Calculated properties

r2SCAN predicts that the Σ3 (771)/(113)[1-10] asymmetric tilt grain boundary in fcc Ag has a shortest Ag-Ag distance of 2.79 Å.